DFT results

orthorhombic Cd₂SbAs (Pca2₁, orthorhombic) by r2SCAN+rVV10 → formation energy from the elements -0.11 eV atom⁻¹
tetragonal ZnMg₂N₂ (I4/mmm, tetragonal) by r²SCAN → formation energy from the elements -0.67 eV atom⁻¹